Calculations on Ni$_{6}$Th$_{2}$CsSi$_{6}$ (space group I4/mmm, #139) with DFT-r2SCAN yield a density ρ of 6.76 g/cm^3, an E$_{hull}$ (compound itself excluded from the hull) of 109 meV/atom, a cohesive energy of 5.15 eV atom⁻¹ and a density of states at the Fermi level of 0.56 per eV per atom. Calculations on Sn$_{2}$Ti$_{10}$C$_{9}$ (space group P$\bar{3}$m1, #164) with DFT-r2SCAN yield a density ρ of 5.54 g/cm^3, an E$_{hull}$ (compound itself excluded from the hull) of 46 meV/atom, a cohesive energy of 6.67 eV atom⁻¹ and a density of states at the Fermi level of 0.30 per eV per atom. With DFT-r2SCAN, we obtain for Ga$_{13}$Tb$_{4}$ (space group P2/m, #10) a density ρ of 7.49 g/cm^3 and a density of states at the Fermi level of 0.344 per eV per atom. With DFT-r2SCAN, we obtain for Pd$_{3}$Ni$_{18}$Ta$_{7}$ (space group C2/m, #12) a density ρ of 12.53 g/cm^3, an E$_{hull}$ (compound itself excluded from the hull) of 28 meV/atom, a cohesive energy of 5.75 eV atom⁻¹ and a density of states at the Fermi level of 0.36 per eV per atom. With DFT-r2SCAN, we obtain for MoLaO$_{5}$ (space group P$\bar{1}$, #2) a density ρ of 5.66 g/cm^3, an E$_{hull}$ (compound itself excluded from the hull) of 103 meV/atom and a cohesive energy of 5.98 eV atom⁻¹. Calculations on MgTi3V2Si2O16 (space group P21/c) with DFT-r2SCAN yield a density ρ of 3.49 g/cm^3, an E$_{hull}$ (compound itself excluded from the hull) of 87 meV/atom and a cohesive energy of 6.23 eV atom⁻¹. Calculations on orthorhombic Cu$_{3}$Ge with revTPSS yield a density ρ of 9.02 g/cm^3 and a density of states at the Fermi level of 0.27 per eV per atom. With DFT-r2SCAN, we obtain for Sc2PtGe6 (space group Cmmm) a density ρ of 7.30 g/cm^3, an E$_{hull}$ (compound itself excluded from the hull) of 113 meV/atom, a cohesive energy of 4.58 eV atom⁻¹ and a density of states at the Fermi level of 0.34 per eV per atom.